Computed values

## V_As with 2 H added near the interface of Al₂O₃ on As-terminated In₀.₅Ga₀.₅As(001), 1.1 Å into the In0.5Ga0.5As from interface 1, the upper As-terminated (001) face of In0.5Ga0.5As against Al2O3
DFT-HSE06 results
remark: one site in one model; the passivant doesn't stay bonded at the defect; its depth differs with its charge; this method missed its lab check
isotropic HFCC (69Ga) of the atom with the largest spin population, charge state +2: 1650.4 MHz